DFT results

Rb2PBr5 (I4mm) by r2SCAN+rVV10 => shortest P–Br bond length 2.24 Å, shortest Rb–Br bond length 3.57 Å
WSi (P213) by r²SCAN => shortest W–Si bond length 2.43 Å
YPd3Au3 (R-3) by r²SCAN => shortest Pd–Au bond length 2.79 Å, shortest Y–Pd bond length 2.88 Å
ThTe3 (P21/m) by r2SCAN+rVV10 => nearest-neighbour Te–Te distance 2.76 Å, shortest Th–Te bond length 3.19 Å
CsTiON (Pca21) by r²SCAN => shortest Ti–O bond length 1.76 Å, shortest Ti–N bond length 1.94 Å, shortest Cs–O bond length 2.96 Å
C16H20Br4CdN6O8 (P-1) by r2SCAN+rVV10 => shortest Cd–O bond length 2.31 Å
BeO (P63/m) by r²SCAN => shortest Be–O bond length 1.58 Å
K2InNpBr6 (P21/c) by r2SCAN+U => shortest Np–Br bond length 2.90 Å, shortest In–Br bond length 3.23 Å, shortest K–Br bond length 3.30 Å